formula; system; theory; remark; result
reaction MoH2Cp2* → MoH2(cyclo[CCHCHCHCH])(Cp)* + H* on Mo(110) precovered with 6.8 O per nm²; supercell area of 1.75 nm²; RPBE//rev-vdW-DF2; -; "energy of the transition state relative to the gas-phase reactant -0.11 eV; energy of the transition state less that on the clean surface, both relative to the gas 1.22 eV"
the reaction Ru(acac)2(CO)2* → Ru(CH3C(O)CHC(CH2)O)(acac)(CO)2* + H* on Ru(0001) precovered with 7.5 H per nm²; 1.59 nm² cell, acac: acetylacetonate; optB88-vdW//rev-vdW-DF2; "the same calculation in rev-vdW-DF2 missed its lab check on clean surfaces' barriers; any barrier to entering the layer is left out"; energy of the transition state relative to the gas-phase reactant -2.34 eV